DFT results

crystal  space group  system  theory  largest paramagnetic-state d-shell local moment at long times [μ_B]  largest unscreened (instantaneous) d-shell local moment [μ_B]
Sc2ZrCo3  P-3m1  Ir substituting for Co (next to 4 Sc and 4 Zr), 1 in 18  PBEsol+DMFT  0.363  1.452
ZrMn6Ge6  P6/mmm, No. 191  -  PBEsol+DMFT  1.662  2.465
MnFe3B4  Pc, No. 7  -  PBEsol+DMFT  1.409  2.265
ZnNi2Se4  I41/amd, No. 141  Al incorporated on the Zn sublattice (AlZn), 1 in 4  PBEsol+DMFT  0.301  1.127